Computed values

HfSiO4 (F-43m), -2.4% biaxial strain in the (001) plane; GGA-PBE; lowest q = 0 optical phonon frequency ν_opt (minus sign if imaginary): -57.05 1/cm; direction-averaged optical dielectric constant: 2.236; long-wavelength index of refraction (isotropic average): 1.495; signed birefringence (n_ε − n_ω): 0.030; vs measured: unstrained HfSiO4 (phase not stated): electronic permittivity 3.8
CdI2-type tin diselenide; SevenNet-l3i5+D3(BJ) (machine-learned potential); lowest q = 0 optical phonon frequency ν_opt (minus sign if imaginary): 112.8 1/cm
hcp Ta (P63/mmc); RPBE; lowest q = 0 optical phonon frequency ν_opt (minus sign if imaginary): -64.35 1/cm
O6ReW, two-dimensional crystal; SevenNet-0 (machine-learned potential); lowest q = 0 optical phonon frequency ν_opt (minus sign if imaginary): 54.77 1/cm
rhombohedral SbSnSr (R3, #146); PET-OMAD-S (machine-learned potential); lowest q = 0 optical phonon frequency ν_opt (minus sign if imaginary): -32.90 1/cm
tetragonal Al2Rh (P4/mmm, #123), shear strain of +2.25% between the [100] and [001] directions; PET-OMat-S (machine-learned potential); lowest q = 0 optical phonon frequency ν_opt (minus sign if imaginary): 180.9 1/cm
Ti3W3Al2C4 (P3m1); MACE-MPA-0 (machine-learned potential); lowest q = 0 optical phonon frequency ν_opt (minus sign if imaginary): 55.83 1/cm
tetragonal CrMoO6 (P4/mmm, #123); GGA-PBE; lowest q = 0 optical phonon frequency ν_opt (minus sign if imaginary): -508.2 1/cm
anti-ReO3 copper nitride, uniaxial strain ε = -3.6% along [001]; r²SCAN; lowest q = 0 optical phonon frequency ν_opt (minus sign if imaginary): 76.47 1/cm
tetragonal Ba2O6SnTi (P4/mmm, #123), (001)-plane biaxial strain: +1.5%; PET-OMat-S (machine-learned potential); lowest q = 0 optical phonon frequency ν_opt (minus sign if imaginary): -305.9 1/cm
cubic cesium silver indium chloride; GGA-PBEsol; lowest q = 0 optical phonon frequency ν_opt (minus sign if imaginary): 35.75 1/cm; signed birefringence (n_ε − n_ω): 0.000
CaF2 (Fm-3m); r²SCAN; lowest q = 0 optical phonon frequency ν_opt (minus sign if imaginary): 261.7 1/cm; direction-averaged optical dielectric constant: 2.192; long-wavelength index of refraction (isotropic average): 1.480; signed birefringence (n_ε − n_ω): 0.000; vs measured: electronic permittivity 2.056 (at visible frequencies), refractive index 1.43 (mean index); CaF2 (Fm-3m): size of the birefringence 0.0025 (evaporated film, from columnar microstructure, optic axis normal to film)
CdHgSTe (P3m1), +1% uniaxial strain along [0001], other dimensions held; GGA-PBE; lowest q = 0 optical phonon frequency ν_opt (minus sign if imaginary): 24.09 1/cm
B2 NiZn, uniaxial strain ε = -2.4% along [001]; r²SCAN; lowest q = 0 optical phonon frequency ν_opt (minus sign if imaginary): 243.8 1/cm
tetragonal Al4CoPt (I422, #97); RPBE; lowest q = 0 optical phonon frequency ν_opt (minus sign if imaginary): 126.9 1/cm
monoclinic palladium diphosphide (PdP2) (C2/c, #15), (001)-plane biaxial strain: +1.5%, cell clamped out of plane; PET-OMat-S (machine-learned potential); lowest q = 0 optical phonon frequency ν_opt (minus sign if imaginary): 124.1 1/cm
Sn5Si7 (Cm); PET-OMat-S (machine-learned potential); lowest q = 0 optical phonon frequency ν_opt (minus sign if imaginary): 27.63 1/cm
CaZn2Sb2 (P-3m1); PET-MAD-S 1.6 (machine-learned potential); lowest q = 0 optical phonon frequency ν_opt (minus sign if imaginary): 53.61 1/cm
rhombohedral Ga2InO6Sc (R3, #146), (0001)-plane biaxial strain: +0.8%; GGA-PBE; lowest q = 0 optical phonon frequency ν_opt (minus sign if imaginary): 131.6 1/cm; direction-averaged optical dielectric constant: 4.760; long-wavelength index of refraction (isotropic average): 2.182; signed birefringence (n_ε − n_ω): -0.080
cubic mercury(I) oxide (Hg2O) (Pn-3m, #224); DFT-LDA; lowest q = 0 optical phonon frequency ν_opt (minus sign if imaginary): -170.3 1/cm
rhombohedral Ni3O6S (R3, #146); SevenNet-0 (machine-learned potential) (remark: not the ground state); lowest q = 0 optical phonon frequency ν_opt (minus sign if imaginary): 151.5 1/cm
orthorhombic magnesium antimonate (MgSb2O6) (Cmmm, #65); MACE-MPA-0 (machine-learned potential); lowest q = 0 optical phonon frequency ν_opt (minus sign if imaginary): 104.6 1/cm
cubic perovskite cesium cadmium fluoride (Pm-3m, #221); PBE+D4; lowest q = 0 optical phonon frequency ν_opt (minus sign if imaginary): 77.51 1/cm; direction-averaged optical dielectric constant: 2.604; long-wavelength index of refraction (isotropic average): 1.614; signed birefringence (n_ε − n_ω): 0.000
tetragonal ordered Al0.5In0.5N (P4/mmm, #123); GGA-PBEsol; lowest q = 0 optical phonon frequency ν_opt (minus sign if imaginary): -113.0 1/cm